First-principles data

## CuAu-ordered InAlAs2 [P-4m2], neutral As interstitial, 32-atom cell
SCAN results
theoretical HOMO-LUMO gap: 0.019 eV

## ZrTi5N6 [C2/m], (010) surface, 9.2 Å film
PBE results
E$_{surf}$: 2.6 J/m2